DFT results

formula; symmetry; method; calculated band gap [eV]
CsCoRuCl6; C2; HSE06; 2.11